First-principles data

TaNb4C5 [R-3m] / r²SCAN (remark: doubtful: it includes the strain energy of another functional's geometry) / E_f: -0.71 eV/atom
Na6CSe [P-6m2] / LDA / E_f: 0.20 eV/atom
Pb3ZrSn2O9 [Cmmm] / SevenNet-0 (machine-learned potential) / E_f: -1.75 eV/atom
MgAg2 [P63/mmc] / PBEsol / E_f: -0.10 eV/atom
luzonite-type InGa3P4 [P-43m] / LDA / E_f: -0.36 eV/atom
Nd2Mn12As7 [P-3] / PBE / E_f: -0.32 eV/atom
HfPtTe4 [P2/m] / PBE+rVV10L (remark: doubtful: it includes the strain energy of another functional's geometry) / E_f: -0.47 eV/atom
PbSi3C2Ge2 [P3m1] / PBE (remark: doubtful: it includes the strain energy of another functional's geometry) / E_f: 0.19 eV/atom